Zr substituting for Al at the Σ3 (112)[1-10] symmetric tilt grain boundary in NiAl with the CsCl structure, solute on the roomiest Al site, 0.80 nm² of boundary per solute atom
functional: r2SCAN
remark: not checked against measurements
bulk-to-segregation-site energy difference for the solute, substitutional in bulk NiAl as reference (negative = exothermic segregation): -0.17 eV